amorphous GaZnO_x (Ga/Zn = 1/2), O vacancy holding one H (charge 0; as H on metal; the missing O was bonded to 1 Ga and 2 Zn; nearest metals Zn at 1.4 Å, Zn at 2.0 Å, Ga at 2.6 Å, Ga at 3.2 Å and Zn at 3.5 Å) / LAK on r²SCAN geometries (remark: not checked against measurements; a learned potential made the glass; this form is never the stable one in HSE06) / In, Ga and H hyperfine-induced ESR width (SD of the full spectrum about its centre) 56.6 mT / RMS field spread σB of the whole In, Ga and H EPR hyperfine pattern about its center of gravity (largest single-nucleus contribution excluded) 0.7 mT / normalized participation ratio of the spin density (~160-atom cell) 0.048
H at an interstitial site in amorphous In-Ga-Sn oxide (In:Ga:Sn = 4:1:1 at. ratio), -1 charge state, OH with O bonded to In×2 (2.07/2.11 Å), d(H···O) = 1.63 Å to the next O / r2SCAN (remark: a learned potential made the glass; this method's wavenumbers just missed their lab check) / harmonic O–H stretch wavenumber 3185 cm-1 / O–H bond distance 0.989 angstrom / Bader charge of the hydrogen atom 0.63 e
freestanding Hf0.5Zr0.5O2 membrane with (001) faces and 6 cation layers, derived from the antipolar orthorhombic Pbca polymorph, indexed on a 10.0 × 5.2 × 5.1 Å cell, Hf and Zr in alternate planes, in-plane lattice relaxed, with areas as cut, bare / r²SCAN+rVV10 (remark: not checked against measurements) / ⟨q_Bader⟩ of cations in cation layer 1 (surface layer = 1, average of both faces) 2.58 e / ⟨q_Bader⟩ of cations in cation layer 2 (surface layer = 1, average of both faces) 2.66 e / ⟨q_Bader⟩ of cations in cation layer 3 (surface layer = 1, average of both faces) 2.67 e
zinc-blende BN, yttrium substituting for boron (Y_B), chemical potentials referenced to the elemental phases / rev-vdW-DF2 with HSE06 band edges (remark: not converged with the cell's size; not checked against measurements) / defect formation energy E^f for a mid-gap Fermi level 9.70 eV / stable charge state q at midgap EF 0.00 e
Fm3̄m GaN with oxygen on 6.25% of its anion sites and charge-compensating vacancies on 2.08% of its cation sites, fully relaxed Ga47N45O3 supercell / HSE06 on r²SCAN+rVV10 geometries (remark: this method missed its lab check) / theoretical energy gap (counting any defect levels) 2.03 eV
the reaction MoO2Cl2(g) + 3/2 N2H4(g) → Mo(s) + 3/2 N2(g) + 2 HCl(g) + 2 H2O(g) / ωB97M-V with measured sublimation enthalpies (remark: this method missed its lab check) / change in enthalpy on reaction, ΔH, at 298 K -2.35 eV
anatase TiO2 supercell of 8 formula units with 1 Nd and 1 Ta substituting for Ti, most favorable arrangement found, P1 symmetry, no external stress / r²SCAN+rVV10 (remark: not checked against measurements) / largest oxygen shift from the ideal position 0.73 angstrom
Hf0.5Zr0.5O2 in the polar orthorhombic Pca2_1 structure with Mo replacing 12.5% of the cations and 6.25% of the cation sites left empty for charge compensation, zero external stress, random alloy modelled by one Zr14Hf12Mo4O64 SQS / r²SCAN+rVV10 (remark: not checked against measurements; uncertain, as one strain is very soft) / Hill average of the bulk modulus, KH 138 GPa / polycrystalline shear modulus in the Hill approximation 58 GPa